At the DFT (PBEsol) level, a (112̄0) slab of Ga₂AlP₂Sb (about 8 Å thick, orientation given in the ordered crystal's axes, with bismuth in place of the outermost antimony) shows an electron affinity of 4.02 eV.
At the DFT (PBE) level, SrCaTi₂O₆ (1 0 0) (I4̄2m) (slab thickness = 8.1 Å) shows an electron affinity of 3.62 eV.
According to HSE06@PBE, an ultrathin sheet of 2H-gallium(II) sulfide (2 monolayers) has an electron affinity of 3.67 eV.
At the DFT (PBEsol) level, zincblende boron phosphide (1 1 0) (slab thickness = 6.4 Å) shows an electron affinity of 5.23 eV.